Simulation summary

We ran r2SCAN+rVV10//rev-vdW-DF2 on the reaction RuO(dmpd)* → RuO* + dmpd* on Ru(0001) (dmpd: 2,4-dimethylpentadienyl) (remark: the same calculation in rev-vdW-DF2 missed its lab check; close to its periodic image, so may depend on the cell's size; the barrier may be far too high, as the path may not begin at the reactant's lowest pose; the saddle is mainly another motion than the bond's breaking) and found that its activation energy from the adsorbed reactant is 0.87 eV.

When the reaction SiH3CH3* → SiH2CH3* + H* on Si-terminated PtSi(011) (axes b < a < c) precovered with 3.8 CH2CHCH2 per nm² (1.58 nm² of surface per periodic cell) is calculated with r2SCAN+rVV10//rev-vdW-DF2 (remark: the same calculation in rev-vdW-DF2 missed its lab check on clean surfaces' barriers), the activation energy from the adsorbed reactant is 0.91 eV, the reverse activation barrier from the separately adsorbed products is 1.36 eV, the Ea,app (from the gas-phase reactant) is 0.52 eV and the ΔETS relative to the clean surface (gas-phase reference for both) is 0.62 eV.

We ran RPBE//rev-vdW-DF2 on the reaction Ni(iPr-amd)2* → Ni(iPr-amd)* + iPr-amd* on Al/Ni-terminated NiAl(110) precovered with 8.5 H per nm² (1.64 nm² cell, iPr-amd: N,N'-diisopropylacetamidinate) (remark: the barrier may be far too high, as the path may not begin at the reactant's lowest pose; the surface itself rearranges; DFT didn't follow the whole path; the reactant is unbound in this method, so this means little) and found that its activation energy from the adsorbed reactant is 0.27 eV.

We ran optB88-vdW//rev-vdW-DF2 on the dissociation of adsorbed (CH3)3CNH2 into adsorbed (CH3)3CNH and H on (CH3)3CN-precovered Mo(110) (2.9 (CH3)3CN per nm²) (1.75 nm² of surface per periodic cell) (remark: the same calculation in rev-vdW-DF2 missed its lab check on clean surfaces' barriers) and found that its activation energy from the adsorbed reactant is 0.91 eV and its Ea,app (from the gas-phase reactant) is 0.33 eV.

When the SiCl2SiCl3–Cl bond-breaking step Si2Cl6* → SiCl2SiCl3* + Cl* on Si-terminated CoSi2(111) with 1.8 PF3 nm⁻² preadsorbed (1.12 nm² of surface per periodic cell) is calculated with RPBE//rev-vdW-DF2 (remark: the reactant is unbound in this method, so this means little), the activation energy from the adsorbed reactant is 1.45 eV.

We ran optB88-vdW//rev-vdW-DF2 on the formation of cyclo[C(CH3)(Si)CHCHCHCH]* and H* from cyclo[C(CH3)(SiH)CHCHCHCH]* on the Sc/Si-terminated ScSi(010) slab (bulk axes c < a < b) (remark: the same calculation in rev-vdW-DF2 missed its lab check) and found that its activation energy from the adsorbed reactant is 0.46 eV.

When the reaction Ru(tmm)(CO)3* → Ru(CO)3* + tmm* on Al-terminated RuAl(100) precovered with 14.9 Al per nm² (1.61 nm² cell, tmm: trimethylenemethane) is calculated with optB88-vdW//rev-vdW-DF2 (remark: the same calculation in rev-vdW-DF2 missed its lab check on clean surfaces' barriers; the surface itself rearranges; an adsorbed state may be short-lived; the barrier may be far too high, as the path may not begin at the reactant's lowest pose; the layer is metastable; the path may rise further; only an estimate, as no saddle converged), the activation energy from the adsorbed reactant is 0.74 eV.

When the reaction Cu(hfac)2* → Cu(CF3C(O)CC(CF3)O)(hfac)* + H* on Al/Cu-terminated θ-CuAl2(101) (hfac: hexafluoroacetylacetonate) is calculated with rev-vdW-DF2 (remark: this method missed its lab check; a bond is so stretched that an adsorbate may be little more than its pieces; the surface itself rearranges; the barrier may be far too high, as the path may not begin at the reactant's lowest pose; it probably has a faster way to split), the activation energy from the adsorbed reactant is 1.50 eV.

When Si2H6* → SiH3SiH2* + H* on Si-terminated HfSi(210) (b < c < a) is calculated with RPBE//rev-vdW-DF2 (remark: an adsorbate has partly split), the activation energy from the adsorbed reactant is 0.50 eV.

We ran rev-vdW-DF2 on the splitting of N2H4* into 2 NH2* on the iridium (111) facet bearing an acetylacetonate (acac) adlayer of 1.9 ligands per nm² (1.61 nm² cell, acac: acetylacetonate) (remark: this method missed its lab check on clean surfaces' barriers) and found that its activation energy from the adsorbed reactant is 0.18 eV and its reverse activation barrier from the separately adsorbed products is 1.17 eV.

When the reaction CHCHCHCCHCH* → CHCHCCHCHC* + H* on Rh(100) is calculated with rev-vdW-DF2 (remark: this method missed its lab check), the activation energy from the adsorbed reactant is 0.59 eV.

When the reaction Zr(CH3O)(MeCp)(CH3)* → Zr(CH3O)(MeCp)* + CH3* on Al-terminated D023-ZrAl3(110) is calculated with RPBE//rev-vdW-DF2, the activation energy from the adsorbed reactant is 0.27 eV.

We ran rev-vdW-DF2 on the reaction SiF2* → SiF* + F* on Si-terminated ZrSi2(021) (axes c < a < b) (remark: this method missed its lab check; the barrier may be too low, as DFT didn't follow the whole path) and found that its activation energy from the adsorbed reactant is 0.60 eV and its Ea,app (from the gas-phase reactant) is -1.49 eV.

When the reaction TiBr2* → TiBr* + Br* on Si/Ti-terminated C54-TiSi2(131) (axes a < b < c) is calculated with optB88-vdW//rev-vdW-DF2 (remark: the same calculation in rev-vdW-DF2 missed its lab check; the saddle has no imaginary mode on a rigid slab), the activation energy from the adsorbed reactant is 0.96 eV.

We ran rev-vdW-DF2 on CH3C(a) → CH3(a) + C(a), Ni2Al3(10-11), Al termination (remark: this method missed its lab check) and found that its activation energy from the adsorbed reactant is 1.71 eV.

When the loss of one H atom from adsorbed Pt(CH3)2(CO)2 to the Pt(111) surface, leaving Pt(CH2)(CH3)(CO)2* and H* is calculated with RPBE//rev-vdW-DF2, the activation energy from the adsorbed reactant is 1.19 eV and the Ea,app (from the gas-phase reactant) is 0.09 eV.